First-principles data

1. LaYAsSe [R3m]: r²SCAN+rVV10 avg. Bader charge (La) 1.58 e, avg. Bader charge (Y) 1.79 e, avg. Bader charge (As) -1.87 e, avg. Bader charge (Se) -1.49 e
2. BaGdF5 [C2/c]: DFT (r2SCAN) avg. Bader charge (Ba) 1.74 e, avg. Bader charge (Gd) 2.35 e, avg. Bader charge (F) -0.82 e
3. Ca2Ga5Ge [Cmcm]: DFT (r2SCAN) avg. Bader charge (Ca) 1.38 e, avg. Bader charge (Ga) -0.33 e, avg. Bader charge (Ge) -1.12 e
4. La12In3Sn [P4/mmm]: DFT (r2SCAN) avg. Bader charge (La) 0.59 e, avg. Bader charge (In) -1.75 e, avg. Bader charge (Sn) -1.85 e
5. C17H10Br2F2N6 [P21/m]: r²SCAN+rVV10 avg. Bader charge (C) 0.21 e, avg. Bader charge (H) 0.10 e, avg. Bader charge (N) -0.51 e, avg. Bader charge (Br) -0.09 e, avg. Bader charge (F) -0.67 e
6. ErPd2Ge [Pnma]: DFT (r2SCAN) avg. Bader charge (Er) 1.69 e, avg. Bader charge (Pd) -0.77 e, avg. Bader charge (Ge) -0.15 e
7. Mn2InC [P63/mmc]: DFT (r2SCAN) avg. Bader charge (Mn) 0.82 e, avg. Bader charge (In) -0.23 e, avg. Bader charge (C) -1.41 e
8. Zn2P2O7 [P-1]: DFT (r2SCAN) avg. Bader charge (Zn) 1.46 e, avg. Bader charge (P) 3.90 e, avg. Bader charge (O) -1.53 e
9. Tl9YTe6 [I4/m]: r²SCAN+rVV10 avg. Bader charge (Tl) 0.39 e, avg. Bader charge (Y) 1.85 e, avg. Bader charge (Te) -0.90 e
10. Y3RhPd2 [P4/mmm]: DFT (r2SCAN) avg. Bader charge (Y) 1.64 e, avg. Bader charge (Rh) -1.75 e, avg. Bader charge (Pd) -1.58 e
11. TlNpVO6 [C2]: r²SCAN+U avg. Bader charge (Tl) 0.88 e, avg. Bader charge (Np) 2.87 e, avg. Bader charge (V) 2.26 e, avg. Bader charge (O) -1.00 e
12. Li15MgCd4 [P4/mmm]: DFT (r2SCAN) avg. Bader charge (Li) 0.84 e, avg. Bader charge (Mg) -2.24 e, avg. Bader charge (Cd) -2.52 e